r2SCAN+U predicts that Tl₂UPuBr₈ (space group P2/m) has a me* along [10−1] of 15 m_e and a conduction-band effective mass along b of 21 m_e.
DFT (r2SCAN) predicts that Fr₂Cu₃SnF₁₂ (space group R-3m) has a conduction-band effective mass parallel to the ab plane of 2.5 m_e.
DFT (r2SCAN) predicts that AgSnGeO₅ (space group C2/c) has a me* at 3° from the (100) plane normal of 7.3 m_e, a conduction-band effective mass along b of 8.4 m_e and a me* (3° from [001]) of 29 m_e.
r2SCAN+rVV10 predicts that LuSAt (space group Pmmn) has an effective electron mass in the a direction of 0.58 m_e, a conduction-band effective mass along b of 1.0 m_e and an effective electron mass in the c direction of 3.2 m_e.